DFT results

r2SCAN predicts that an O atom (neighbours Ga at 1.83 Å (which has 4 O), Ga at 1.95 Å (5 O), In at 2.07 Å (4 O); 2.74 Å from the defect) at an O vacancy (charge +2; the missing O was bonded to 1 In and 2 Ga; nearest metals Ga at 2.2 Å, Ga at 2.4 Å, Ga at 2.8 Å, Ga at 2.8 Å and In at 2.9 Å) in indium gallium oxide (amorphous, 1 In per 5 Ga) (remark: not checked against measurements; a learned potential made the glass; without the cell's charged background, about 0.2 eV higher per unit of positive charge; with the core hole its sign may differ) has an O 1s BE shift (initial state only) vs. mean O BE of the defect-free film of 0.48 eV and an initial-state O 1s core-level binding energy shift relative to the same atom in the defect-free structure of 0.83 eV.

r2SCAN gives an O atom (neighbours Zn at 1.92 Å (which has 4 O), Zn at 2.02 Å (4 O), In at 2.16 Å (5 O), Zn at 2.16 Å (4 O); 2.25 Å from the defect) at an O vacancy (charge 0; the missing O was bonded to 3 In and 1 Zn; nearest metals In at 1.9 Å, Zn at 2.3 Å, In at 2.4 Å, In at 2.5 Å and Zn at 2.8 Å) in amorphous multicomponent oxide with In, Ga and Zn cations in a mole ratio of 2:1:3 (remark: not checked against measurements; a learned potential made the glass; it may ionize in a larger cell; with the core hole its sign may differ) an O 1s BE shift (initial state only) vs. mean O BE of the defect-free film of -0.12 eV and an initial-state O 1s core-level binding energy shift relative to the same atom in the defect-free structure of 0.64 eV.

r2SCAN gives an O atom (bonded to 1 Ga and 3 Zn; 3.49 Å from the defect) at interstitial H (charge +1; as a hydroxyl; nearest metals Zn at 2.4 Å, Ga at 2.7 Å, Zn at 2.8 Å, Ga at 2.8 Å and Zn at 2.9 Å) in low-density a-InGaZnO4 model with ρ = 5.53 g·cm⁻³ (remark: not checked against measurements; a learned potential made the glass; without the cell's charged background, about 0.2 eV higher per unit of positive charge; with the core hole its sign may differ) an O 1s BE shift (initial state only) vs. mean O BE of the defect-free film of 0.01 eV and an initial-state O 1s core-level binding energy shift relative to the same atom in the defect-free structure of 0.49 eV.

r2SCAN predicts that an O atom (bonded to 1 In and 3 Zn; 3.32 Å from the defect) at an O vacancy with one H 3.4 Å away (charge -1; as H on metal; the missing O was bonded to 3 In and 1 Zn; the metals nearest to the vacant site are In at 1.7 Å, Zn at 2.0 Å, Zn at 2.2 Å, Zn at 2.7 Å and Zn at 3.0 Å) in indium zinc oxide (amorphous, 1 In per 3 Zn) (remark: not checked against measurements; a learned potential made the glass; it may ionize in a larger cell; metals trap two of the electrons, and in HSE06 such forms are almost never as stable as charge +1; without the cell's charged background, about 0.2 eV higher per unit of positive charge; with the core hole its sign may differ) has an O 1s BE shift (initial state only) vs. mean O BE of the defect-free film of -0.34 eV and an initial-state O 1s core-level binding energy shift relative to the same atom in the defect-free structure of 0.01 eV.

r2SCAN gives an O atom (bonded to 4 Zn; to 3 Zn without the defect; 3.58 Å from the defect) at interstitial H (charge +1; as a hydroxyl; nearest metals Ga at 2.4 Å, Zn at 2.5 Å, Zn at 2.6 Å, Ga at 2.7 Å and Ga at 3.0 Å) in gallium zinc oxide (amorphous, 2 Ga per 1 Zn) (remark: not checked against measurements; a learned potential made the glass; includes a lasting rearrangement of the glass; without the cell's charged background, about 0.2 eV higher per unit of positive charge; with the core hole its sign may differ) an O 1s BE shift (initial state only) vs. mean O BE of the defect-free film of -0.29 eV and an initial-state O 1s core-level binding energy shift relative to the same atom in the defect-free structure of 0.80 eV.

r2SCAN predicts that an O atom (bonded to 2 In, 1 Ga and 1 Zn; 2.83 Å from the defect) at interstitial H (charge -1; as a hydroxyl; nearest metals In at 2.6 Å, Zn at 2.6 Å, In at 2.7 Å, Ga at 2.8 Å and Ga at 3.0 Å) in amorphous multicomponent oxide with In, Ga and Zn cations in a mole ratio of 3:2:1 (remark: not checked against measurements; a learned potential made the glass; it may ionize in a larger cell; metals trap two of the electrons, and in HSE06 such forms are almost never as stable as charge +1; without the cell's charged background, about 0.2 eV higher per unit of positive charge; with the core hole its sign may differ) has an O 1s BE shift (initial state only) vs. mean O BE of the defect-free film of 0.12 eV and an initial-state O 1s core-level binding energy shift relative to the same atom in the defect-free structure of 0.00 eV.

r2SCAN gives an O atom (bonded to 2 In and 1 Ga; 3.73 Å from the defect) at an O vacancy holding two H (charge +2; as one H on metal and a hydroxyl; the missing O was bonded to 2 In and 1 Ga; nearest metals Ga at 1.8 Å, In at 2.3 Å, In at 2.9 Å, In at 3.7 Å and Ga at 3.7 Å) in amorphous In-Ga oxide (In:Ga = 1:1) (remark: not checked against measurements; a learned potential made the glass; without the cell's charged background, about 0.2 eV higher per unit of positive charge; with the core hole its sign may differ) an O 1s BE shift (initial state only) vs. mean O BE of the defect-free film of -0.25 eV and an initial-state O 1s core-level binding energy shift relative to the same atom in the defect-free structure of -0.05 eV.

r2SCAN gives an O atom (bonded to 2 Ga and 2 Zn; to 2 Ga and 1 Zn without the defect; 2.41 Å from the defect) at an O vacancy (charge +2; the missing O was bonded to 1 Ga and 3 Zn; nearest metals Ga at 2.0 Å, Zn at 2.1 Å, Zn at 2.6 Å, Zn at 2.7 Å and Ga at 3.2 Å) in gallium zinc oxide (amorphous, 1 Ga per 5 Zn) (remark: not checked against measurements; a learned potential made the glass; without the cell's charged background, about 0.2 eV higher per unit of positive charge; with the core hole its sign may differ) an O 1s BE shift (initial state only) vs. mean O BE of the defect-free film of 0.14 eV and an initial-state O 1s core-level binding energy shift relative to the same atom in the defect-free structure of 0.23 eV.

r2SCAN predicts that an O atom (bonded to 4 In; 3.91 Å from the defect) at interstitial H (charge +1; as a hydroxyl; nearest metals In at 2.4 Å, In at 2.4 Å, In at 2.5 Å, In at 2.7 Å and In at 3.5 Å) in a-In2O3 (remark: not checked against measurements; a learned potential made the glass; the structure isn't a minimum in HSE06; without the cell's charged background, about 0.2 eV higher per unit of positive charge; with the core hole its sign may differ) has an O 1s BE shift (initial state only) vs. mean O BE of the defect-free film of 0.27 eV and an initial-state O 1s core-level binding energy shift relative to the same atom in the defect-free structure of 0.19 eV.

r2SCAN predicts that an O atom (bonded to 1 In and 2 Ga; 2.07 Å from the defect) at an O vacancy (charge +2; the missing O was bonded to 1 In and 3 Ga; nearest metals In at 2.0 Å, Ga at 2.3 Å, Ga at 2.3 Å, Ga at 2.6 Å and Ga at 3.4 Å) in amorphous multicomponent oxide with In, Ga and Zn cations in a mole ratio of 1:2:1 (remark: not checked against measurements; a learned potential made the glass; includes a lasting rearrangement of the glass; without the cell's charged background, about 0.2 eV higher per unit of positive charge; with the core hole its sign may differ) has an O 1s BE shift (initial state only) vs. mean O BE of the defect-free film of 0.30 eV and an initial-state O 1s core-level binding energy shift relative to the same atom in the defect-free structure of 0.55 eV.

r2SCAN gives an O atom (bonded to 3 Ga and 1 Zn; to 3 Ga without the defect; 3.95 Å from the defect) at an O vacancy holding two H (charge +2; as one H on metal and a hydroxyl; the missing O was bonded to 1 In, 1 Ga and 1 Zn; nearest metals Ga at 2.0 Å, In at 2.2 Å, Zn at 2.2 Å, Ga at 3.2 Å and Ga at 3.8 Å) in amorphous multicomponent oxide with In, Ga and Zn cations in a mole ratio of 1:4:1 (remark: not checked against measurements; a learned potential made the glass; without the cell's charged background, about 0.2 eV higher per unit of positive charge; with the core hole its sign may differ) an O 1s BE shift (initial state only) vs. mean O BE of the defect-free film of 0.04 eV and an initial-state O 1s core-level binding energy shift relative to the same atom in the defect-free structure of 0.21 eV.

r2SCAN predicts that an O atom (bonded to 2 In and 1 Ga; 3.02 Å from the defect) at an O vacancy (charge 0; the missing O was bonded to 3 In; nearest metals In at 1.4 Å, In at 2.1 Å, In at 2.2 Å, Ga at 3.1 Å and Zn at 3.3 Å) in amorphous multicomponent oxide with In, Ga and Zn cations in a mole ratio of 2:3:1 (remark: not checked against measurements; a learned potential made the glass; with the core hole its sign may differ) has an O 1s BE shift (initial state only) vs. mean O BE of the defect-free film of 0.22 eV and an initial-state O 1s core-level binding energy shift relative to the same atom in the defect-free structure of 0.21 eV.

r2SCAN predicts that an O atom (neighbours Ga at 1.82 Å (which has 5 O), Ga at 1.85 Å (4 O), In at 2.09 Å (6 O); 3.66 Å from the defect) at interstitial H (charge -1; as H on metal; nearest metals Ga at 1.5 Å, Ga at 1.9 Å, Ga at 2.8 Å, In at 3.0 Å and Ga at 3.1 Å) in amorphous In-Ga oxide (In:Ga = 1:2) (remark: not checked against measurements; a learned potential made the glass; usually not the lowest form at this charge; without the cell's charged background, about 0.2 eV higher per unit of positive charge; with the core hole its sign may differ) has an O 1s BE shift (initial state only) vs. mean O BE of the defect-free film of -0.30 eV and an initial-state O 1s core-level binding energy shift relative to the same atom in the defect-free structure of -0.32 eV.

r2SCAN gives an O atom (bonded to 2 Ga and 2 Zn; 3.00 Å from the defect) at an O vacancy with one H 2.2 Å away (charge -1; as H on metal; the missing O was bonded to 1 Ga and 3 Zn; the metals nearest to the vacant site are Ga at 1.5 Å, Zn at 1.7 Å, Zn at 1.8 Å, Zn at 2.0 Å and Ga at 3.3 Å) in gallium zinc oxide (amorphous, 1 Ga per 1 Zn) (remark: not checked against measurements; a learned potential made the glass; metals trap two of the electrons; without the cell's charged background, about 0.2 eV higher per unit of positive charge; with the core hole its sign may differ) an O 1s BE shift (initial state only) vs. mean O BE of the defect-free film of 0.26 eV and an initial-state O 1s core-level binding energy shift relative to the same atom in the defect-free structure of 0.11 eV.

r2SCAN gives an O atom (bonded to 2 Ga and 1 Zn; 3.01 Å from the defect) at an O vacancy with one H 2.4 Å away (charge -1; as H on metal; the missing O was bonded to 3 Ga; the metals nearest to the vacant site are Ga at 1.5 Å, Ga at 1.7 Å, Ga at 2.1 Å, Ga at 3.1 Å and Zn at 3.4 Å) in gallium zinc oxide (amorphous, 5 Ga per 1 Zn) (remark: not checked against measurements; a learned potential made the glass; metals trap two of the electrons; without the cell's charged background, about 0.2 eV higher per unit of positive charge; with the core hole its sign may differ) an O 1s BE shift (initial state only) vs. mean O BE of the defect-free film of -0.31 eV and an initial-state O 1s core-level binding energy shift relative to the same atom in the defect-free structure of -0.05 eV.

r2SCAN predicts that an O atom (of a hydroxyl; neighbours Ga at 1.94 Å (which has 4 O), Zn at 2.04 Å (4 O), Zn at 2.10 Å (4 O); H at 0.983 Å; 0.98 Å from the defect) at interstitial H (charge -1; as a hydroxyl; nearest metals Ga at 2.3 Å, Zn at 2.4 Å, Zn at 2.6 Å, Zn at 2.7 Å and Zn at 3.0 Å) in amorphous Ga-Zn oxide (Ga:Zn = 1:2) (remark: not checked against measurements; a learned potential made the glass; metals trap two of the electrons, and in HSE06 such forms are almost never as stable as charge +1; includes a lasting rearrangement of the glass; without the cell's charged background, about 0.2 eV higher per unit of positive charge; with the core hole its sign may differ) has an O 1s BE shift (initial state only) vs. mean O BE of the defect-free film of 1.74 eV and an initial-state O 1s core-level binding energy shift relative to the same atom in the defect-free structure of 1.30 eV.

r2SCAN gives an O atom (bonded to 3 In; 2.76 Å from the defect) at an O vacancy with one H 2.6 Å away (charge -1; as H on metal; the missing O was bonded to 3 In; the metals nearest to the vacant site are In at 1.6 Å, In at 2.2 Å, In at 2.5 Å, In at 2.8 Å and Ga at 3.0 Å) in amorphous In-Ga oxide (In:Ga = 3:1) (remark: not checked against measurements; a learned potential made the glass; it may ionize in a larger cell; metals trap two of the electrons, and in HSE06 such forms are almost never as stable as charge +1; without the cell's charged background, about 0.2 eV higher per unit of positive charge; with the core hole its sign may differ) an O 1s BE shift (initial state only) vs. mean O BE of the defect-free film of -0.07 eV and an initial-state O 1s core-level binding energy shift relative to the same atom in the defect-free structure of 0.22 eV.